Simulation summary

At the r2SCAN ΔSCF on r2SCAN+rVV10 geometries level, a surface Co atom (bonded to 9 Co, and to C of the adsorbate; 0.1 Å above the adsorbate-free surface's top heavy atom; one of 6 alike) beside reacted AlMe3 (split into CH3Al (on Co) and 2 × CH3 (on Co)) on bare Co(0001) (coverage 1.19 per nm²) (remark: its lab check passed, but had no case like this; its calibration, in a metal, may not carry over; other products may be lower; about the mean of a spin-split line) shows a Co 2p3/2 core-electron binding energy (CEBE) from EF on a scale anchored to one measured line of 778.37 eV. At the RPBE ΔSCF on r2SCAN+rVV10 geometries level, a surface Co atom (bonded to H and 7 Si; 0.5 Å below the adsorbate-free surface's top heavy atom) beside adsorbed atomic H on adsorbate-free CoSi2(111) cut to expose an intact Si-Co-Si sandwich layer (surface concentration Γ = 0.91 nm⁻²) (remark: its lab check passed, but had no case like this; its calibration, in a metal, may not carry over) shows a Co 2p3/2 core-electron binding energy (CEBE) from EF on a scale anchored to one measured line of 778.47 eV. At the PBEsol ΔSCF on r2SCAN+rVV10 geometries level, a Co atom (in C6H5CoO; bonded to 6 C, and to 3 W of the surface) of the adsorbed product of the step CoCp(CO)2 → Co(C5H5)(CO)* + CO* on adsorbate-free W (110) facet (surface concentration Γ = 0.88 nm⁻²) (remark: its lab check passed, but had no case like this; its calibration, in a metal, may not carry over; the product may have lower forms; less sure for a transition metal in a compound) shows a Co 2p3/2 core-electron binding energy (CEBE) from EF on a scale anchored to one measured line of 779.04 eV. According to RPBE ΔSCF on r2SCAN+rVV10 geometries, a Co atom (bonded to 7 C, and to 3 Mo of the surface) of intact adsorbed CoCp(CO)2 on adsorbate-free Mo (110) facet (surface concentration Γ = 0.89 nm⁻²) (remark: its lab check passed, but had no case like this; its calibration, in a metal, may not carry over; less sure for a transition metal in a compound) has a Co 2p3/2 core-electron binding energy (CEBE) from EF on a scale anchored to one measured line of 779.21 eV. According to RPBE ΔSCF on r2SCAN+rVV10 geometries, a Co atom (in C10H8Co; bonded to 10 C, and to Ru of the surface) of reacted CoCp2 (split into C10H8Co (on Ru) and 2 × H (on Ru)) on bare, unpassivated (110) RuAl (surface concentration Γ = 1.00 nm⁻²) (remark: its lab check passed, but had no case like this; its calibration, in a metal, may not carry over; other products may be lower; less sure for a transition metal in a compound) has a Co 2p3/2 core-electron binding energy (CEBE) from EF on a scale anchored to one measured line of 779.29 eV. According to r2SCAN ΔSCF on r2SCAN+rVV10 geometries, a Co atom (in C6H5CoO; bonded to 6 C, and to 2 Rh of the surface) of the adsorbed product of the step CoCp(CO)2 → Co(C5H5)(CO)* + CO* on adsorbate-free Rh (111) facet (surface concentration Γ = 1.01 nm⁻²) (remark: its lab check passed, but had no case like this; its calibration, in a metal, may not carry over; the product may have lower forms; less sure for a transition metal in a compound) has a Co 2p3/2 core-electron binding energy (CEBE) from EF on a scale anchored to one measured line of 778.72 eV. According to PBEsol ΔSCF on r2SCAN+rVV10 geometries, a Co atom (bonded to 6 C, and to Si of the surface) of intact adsorbed CoCp(CO)2 on clean Si(100)-p(2×2) with buckled dimers (surface concentration Γ = 0.85 nm⁻²) (remark: its lab check passed, but had no case like this; partly dissociated, with a bond stretched by over 18%; its calibration, in a metal, may not carry over; less sure, as electrons probably drifted into a level that the hole pulls down; less sure for a transition metal in a compound) has a Co 2p3/2 BE (vs. E_vac of the adsorbate-free surface, one-point calibration to experiment) of 785.98 eV.